DFT results

MoSeTe [P$\bar{3}$m1, #164], 2D sheet, 1 monolayer; DFT (LDA); harmonic mean of the directional hole effective masses 0.804 m₀
1T-HfS2 [P-3m1], sheet, 1 layer; PBE+D3(BJ); harmonic mean of the directional hole effective masses 0.254 m₀
3R-MoSe2 [R3m], sheet, 2 layers; DFT (LDA); harmonic mean of the directional hole effective masses 1.268 m₀
6R-PbI$_{2}$ [R$\bar{3}$m, #166]; PBE+D3(BJ); harmonic mean of the directional hole effective masses 0.780 m₀
BiSbSeSTe [Cm, #8]; PBE+D3(BJ); harmonic mean of the directional hole effective masses 0.272 m₀; ΔE$_{mix}$ vs. R3m BiSbSe$_{2}$Te and R3m BiSbS$_{2}$Te 3.646 meV atom⁻¹
NaAlSSe [R3m, #160]; DFT (LDA) (remark: doubtful); harmonic mean of the directional hole effective masses 0.459 m₀
ordered BiSbS$_{1.5}$Te$_{1.25}$Se$_{0.25}$ [Pm, #6]; PBE+D3(BJ); harmonic mean of the directional hole effective masses 1.694 m₀; ΔE$_{mix}$ vs. Cm Bi$_{2}$Sb$_{2}$S$_{3}$Se$_{3}$ and Cm Bi$_{2}$Sb$_{2}$S$_{3}$Te$_{3}$ 6.252 meV atom⁻¹
CdHgZnS$_{3}$ [Imm2, #44]; DFT (LDA); harmonic mean of the directional hole effective masses 0.186 m₀; arithmetic mean of the Voigt and Reuss shear moduli 21.56 GPa; VRH Young's modulus 58.90 GPa